Computed values

[DFT-r2SCAN] YCu2Zn [Pnma]: mean Bader basin volume (Y) = 15.4 Å³, mean Bader basin volume (Cu) = 16.7 Å³, mean Bader basin volume (Zn) = 17.6 Å³
[DFT-r2SCAN] Ca3CuSn3 [C2/m]: mean Bader basin volume (Ca) = 15.5 Å³, mean Bader basin volume (Cu) = 21.4 Å³, mean Bader basin volume (Sn) = 39.7 Å³
[DFT-r2SCAN] BaIrMg3 [Pm-3m]: mean Bader basin volume (Ba) = 32.3 Å³, mean Bader basin volume (Mg) = 11.4 Å³, mean Bader basin volume (Ir) = 68.5 Å³
[DFT-r2SCAN] BrLi3Mg2O6 [C2/m]: mean Bader basin volume (Li) = 3.0 Å³, mean Bader basin volume (Mg) = 4.5 Å³, mean Bader basin volume (Br) = 10.3 Å³, mean Bader basin volume (O) = 14.0 Å³